The reaction H2S → SH* + H* (dissociative adsorption) on clean TiO2(110) surface of rutile (1.15 nm² cell) was studied in RPBE//r2SCAN+rVV10 (remark: r2SCAN+rVV10 missed its lab check on barriers; sensitive to the slab's thickness), where its activation barrier (from the adsorbed state) equals 0.23 eV, its transition-state energy (relative to the separated reactants) equals 0.11 eV and its reverse barrier equals 0.32 eV.

Within r2SCAN ΔSCF on r2SCAN+rVV10 geometries, a surface Mo atom (bonded to 2 O and 10 Mo, and to N of the adsorbate; 1.0 Å below the adsorbate-free surface's top heavy atom) beside reacted Hf(NEtMe)4 (split into C9H24HfN3 (on Mo and O) and C3H8N (on Mo)) on (110) surface of molybdenum with a 2×1 superstructure of oxygen in threefold hollows at half-monolayer coverage (coverage 0.55 per nm²) (remark: its lab check passed, but had no case like this; other products may be lower) is found to have a core-level Mo 3d5/2 binding energy (from the Fermi level, calibrated to one measured line) of 228.38 eV, a core-level Mo 3d5/2 binding-energy shift (relative to the substrate's own line) of 0.49 eV, an initial-state part of the Mo 3d5/2 shift (relative to the substrate's own line) of 0.55 eV and a final-state (screening) part of the Mo 3d5/2 shift (relative to the substrate's own line) of -0.06 eV.

C on O's site next to Sn on Hf's site in monoclinic HfO2 (space group P21/c) (charge +1, spin 1/2, on the O site with 3 Hf at a mean 2.08 Å, about C1 symmetry, nucleus: O with 2 Hf at 1.99 to 2.10 Å and 1 Sn at 2.06 Å, 2.8 Å from the atom with the most spin) was studied in DFT-HSE06 (remark: this charge is never the stable one), where its isotropic ¹⁷O hyperfine coupling a equals -7.24 MHz, its axial ¹⁷O hyperfine coupling b (A∥ = a + 2b) equals -3.36 MHz, its quadrupole coupling eQVzz/h of ¹⁷O equals -1.72 MHz, its field-gradient asymmetry η equals 0.60, its net spin on the atom (in its Voronoi cell) equals 0.019 electrons and its net s spin on the atom (in its PAW sphere) equals 0.001 electrons.

the gas-phase dissociation WCl5(OH) → WCl5 + OH was studied in CCSD(T)//ωB97X-D3(BJ) (remark: not checked against measurements; some of this molecule's thresholds have a large triples correction), where its bond dissociation energy at 0 K equals 2.88 eV.

Within HSE06 ΔSCF on r2SCAN geometries, the vacancy-F pair (v_Zr–F_O) in zircon-type ZrSiO4 (charge -3, atom: O with 1 Si at 1.59 Å and 1 Zr at 2.06 Å, 2.2 Å from the defect) (remark: such values missed their lab check) is found to have a core-level O 1s binding-energy shift (relative to the perfect crystal) of -2.07 eV.

Dissolved Os in ZrC (space group Fm-3m) (rich limits set by the pure elements or spontaneous vacancies, ignoring other compounds) was studied in RPBE on r2SCAN geometries (remark: the same calculation in r2SCAN missed its lab check), where its equilibrium activation energy of diffusion by C vacancies, from its most stable site (Zr-rich) equals 4.25 eV and its equilibrium activation energy of diffusion by C vacancies, from its most stable site (C-rich) equals 6.88 eV.

Within RPBE on r2SCAN geometries, the recoil ejection of AlCl from the surface of surface obtained by adding 3.6 Cl atoms per nm² to bare Al(111) (kick along the outward normal to the group fragment of 1 Al and 1 Cl as a whole with ligands that it shared with its neighbours, which has 8 Al-Al and 1 Cl-Al bonds to the surface and whose Al lies 3.55 Å below the highest atom, 0.83 nm² cell at 0 K) (remark: the same calculation in r2SCAN missed its lab check on differences between elements' cohesive energies) is found to have a frozen-atom removal energy (to take neutral fragment of 1 Al and 1 Cl far away with every atom frozen) of 2.72 eV.

Within ωB97M-V/SMD//B3LYP-D4, the splitting of the Si(OH)F-Si bond by NH2O⁻ at a (100)-type edge atom of a water-solvated ten-atom silicon cage with dangling bonds saturated by hydrogen (3 further explicit waters, etchant at 1 mol/L, associative path) (remark: this method missed its lab check) is found to have an electronic energy of the reactant complex relative to the separated reactants of -100.8 kJ/mol, an electronic energy of the first transition state relative to the separated reactants (Si-O forms and H transfer) of -72.0 kJ/mol, an electronic energy of the first intermediate relative to the separated reactants (adduct) of -117.6 kJ/mol, an electronic energy of the second transition state relative to the separated reactants (Si-Si breaks) of -91.8 kJ/mol, an electronic energy of the second intermediate relative to the separated reactants (with the bond broken and a new group on the center) of -100.3 kJ/mol and an electronic energy of the third transition state relative to the separated reactants (H transfer) of -80.2 kJ/mol.

The reaction Na-O + NH3 → Na-NH2 + H-O of one molecule with one Na-O bond in amorphous Na2Si2O5 (at one 2.27 Å bond picked for a low transition state, with the attacked Na bonded to 4 O, and the leaving O to 1 Si and 3 Na at angles of 88°, 120° and 139° to the bond) was studied in r2SCAN+rVV10 (remark: a learned potential made the glass), where its calculated gap of the cell at Γ (before the molecule comes) equals 3.90 eV, its calculated gap of the cell at Γ (with the molecule beside it, before it reacts) equals 4.20 eV and its calculated gap of the cell at Γ (in the product) equals 3.14 eV.

Within RPBE on rescaled r2SCAN geometries, a freestanding 0.71-nm-thick (110)-oriented thin film of Al3Zr (space group I4/mmm) (D023 structure, 5 atomic layers, both faces Al-terminated, 300 K, current along [1-1-1]) (remark: not checked against measurements) is found to have a ballistic conductance per width of 4.31 G₀/nm, a ballistic conductance per cross-sectional area of 0.468 ×10¹⁵ S/m², a ratio to the bulk's ballistic conductance per area of 1.53 and a ratio to the bulk's conductivity (at the same constant relaxation time) of 1.30.

the pre-reaction complex of the gas-phase protolysis InCl3 + PH3 → In(PH2)Cl2 + HCl (singlet) was studied in ωB97M-V//ωB97X-D3(BJ) (remark: not checked against measurements), where its enthalpy at 298 K relative to the separated reactants equals -64.5 kJ/mol.

Within DFT-PBEsol, the band of the symmetric C-H stretch of CH3 bonded to Si (2 modes per cell) at the reacting site after the step O-H* + SiMe3(OEt) → O-SiMe2(OEt)* + CH4 on amorphous SiO2 with 4.1 OH per nm² (1.5 nm² cell) (remark: one small patch, and a learned potential made the glass; the product may have lower forms) is found to have a mean length of the stretching bonds of 1.103 Å.

Within DFT-HSE06, substitutional Hg (Hg_C) in cubic diamond (C) (charge -1, spin 1/2, about C3v symmetry, nucleus: C with 4 C at 1.49 to 1.57 Å, 1.49 Å from the atom with the most spin, mean of 3 alike) is found to have a principal ¹³C hyperfine value (smallest in size) of -18.3 MHz, a principal ¹³C hyperfine value (middle in size) of -19.8 MHz, a principal ¹³C hyperfine value (largest in size) of -21.4 MHz and a core-polarization part of the isotropic ¹³C hyperfine coupling of 1.92 MHz.

Within DFT-r2SCAN, interstitial H in amorphous In2O3 (in cells of 150 atoms) (Fermi level at the conduction band minimum, against ½H2) (remark: a learned potential made the glass; not checked against measurements) is found to have a standard deviation over sites of the formation energy (charge +1) of 0.23 eV and a standard deviation over sites of the formation energy (charge -1, counting only the hydride at -1) of 0.36 eV.

Within DFT-HSE06, Sc on the La site (Sc_La) in hexagonal La2O3 (space group P-3m1) (charge +1, spin 1/2, about Cs symmetry, nucleus: Sc with 4 O at 1.99 to 2.02 Å, part of the defect, 3.15 Å from the atom with the most spin) is found to have a net spin on the atom (in its Voronoi cell) of -0.008 electrons, a net s spin on the atom (in its PAW sphere) of -0.001 electrons, a net p spin on the atom (in its PAW sphere) of -0.001 electrons and a net d spin on the atom (in its PAW sphere) of -0.007 electrons.

the aqueous conversion of [Ge(H3SiO4)2(OH)3]⁻ (trigonal bipyramidal, singlet, ligand bound by 2 O, protonated at O ×6) to [Ge(H2SiO4)(H3SiO4)(OH)2]⁻ (tetrahedral, singlet, ligand bound by 2 O, protonated at O ×5) (balanced by liquid water; ligand, in any protonation state: silicate) was studied in PBE0-D3(BJ)/SMD//B3LYP-D4 with no outer waters (remark: not checked against measurements), where its standard Gibbs energy change at 25 °C equals -0.7 kJ/mol.

An O atom (bonded to 4 In; 2.63 Å from the defect) at an O vacancy holding two H (charge 0; as two H on metals; the missing O was bonded to 3 In and 1 Zn; nearest metals Zn at 1.9 Å, In at 2.1 Å, In at 2.2 Å, In at 2.8 Å and In at 3.0 Å) in amorphous indium-zinc oxide (1:1 In:Zn) was studied in DFT-r2SCAN (remark: such values missed their lab check; a learned potential made the glass), where its quadrupole coupling C_Q of ¹⁷O equals 2.62 MHz and its field-gradient asymmetry η equals 0.86.

Within rev-vdW-DF2//r2SCAN+rVV10, a neutral Sn atom on Si's site in bromine-passivated silicon (001) surface with 2×1 periodicity (2.36 nm² cell) (remark: r2SCAN+rVV10 missed its lab check) is found to have a segregation energy from the ninth atomic layer to the sixth atomic layer (negative if favourable) of -0.01 eV.

Within DFT-r2SCAN, cleavage along a (001) plane doped with Se at Si sites in MoSi2 (space group I4/mmm) (C11b structure, 2.44 Se per nm² or 1 per 4 primitive cells of the plane, neutral cell, cut between atomic planes 1.33 Å apart, with Si outermost on both sides) is found to have a traction (at a rigid opening of 2.2 Å) of 3.92 GPa.

Within DFT-r2SCAN, an In atom (bonded to 6 O; 2.24 Å from the defect) at an O vacancy (charge +2; the missing O was bonded to 4 In; nearest metals In at 2.1 Å, In at 2.2 Å, In at 2.2 Å, In at 2.2 Å and Ga at 3.4 Å) in amorphous indium-gallium oxide (1:1 In:Ga) (remark: such values missed their lab check, which had only other elements; a learned potential made the glass) is found to have a quadrupole coupling C_Q of ¹¹⁵In of -156 MHz and a field-gradient asymmetry η of 0.59.

An Ir interstitial defect (Ir_i) in HfC (space group Fm-3m) was studied in RPBE on r2SCAN geometries (remark: not checked against measurements; it pushes an atom of C off its site), where its solution energy (against bulk Ir) equals 7.68 eV.

Within r2SCAN+rVV10//rev-vdW-DF2, splitting of Ir(CH2CHCH)* into Ir* and CH2CHCH* on Si-terminated IrSi(011), indexed with b < a < c, precovered by 15.3 Si per square nanometre (1.57 nm² cell) (remark: the same calculation in rev-vdW-DF2 missed its lab check on clean surfaces' barriers; the surface itself rearranges; the layer is metastable; the barrier may be too low, as DFT didn't follow the whole path) is found to have an energy of the transition state less that on the clean surface, both relative to the gas of -2.15 eV.

Within r2SCAN ΔSCF, the Hf-F pair (Hf_Ge–F_O) in alpha-quartz GeO2 (space group P3_121) (charge +1, atom: F with 1 Ge at 1.73 Å, part of the defect) (remark: such values missed their lab check, which had only other elements) is found to have a core-level F 1s binding-energy shift (relative to F on O's site at charge +1) of -2.13 eV, an initial-state part of the F 1s shift (relative to F on O's site at charge +1) of -2.38 eV and a final-state (screening) part of the F 1s shift (relative to F on O's site at charge +1) of 0.25 eV.

The Si-C pair (Si_Al–C_O) in α-Al2O3 (space group R-3c) (charge +2, spin 1/2, about C1 symmetry, nucleus: Al with 5 O at 1.84 to 1.98 Å and 1 C at 2.09 Å, 2.09 Å from the atom with the most spin) was studied in r2SCAN on HSE06 geometries, where its quadrupole coupling eQVzz/h of ²⁷Al equals -3.45 MHz and its net spin on the atom (in its Voronoi cell) equals 0.025 electrons.